Computed values

As1 La1 O1 Ru1 (P4/nmm) was studied in BEEF-vdW, where its DOS within ~0.4 eV of EF equals 0.329 states/eV per atom.